DFT results

formula  space group  theory  remark  formation energy [eV/atom]  lab value
SrIrSn  P4/nmm  hybrid DFT (HSE06)  -  -0.55  -
NbGe2  I4/mmm  DFT (LDA)  -  -0.37  NbGe2 (hexagonal, P6222): formation enthalpy -87.1 kJ/mol (298 K, derived from disproportionation temperature and thermodynamic data)
MgZn₃STe₂Se  Pmm2  DFT (PBEsol)  -  -0.64  -
H6S2IBr  R3m  LAK  doubtful: it includes the strain energy of another functional's geometry  -0.28  -
TaNiCu  P-6m2  DFT (LDA)  -  -0.14  -
SrTlClBr₂  P2₁/m  DFT (r2SCAN)  -  -2.03  -
BaIn₂  Fd3̄m  SevenNet-0 (machine-learned potential)  -  -0.47  -
NbSi₂C₃  Imm2  DFT (PBEsol)  -  0.10  -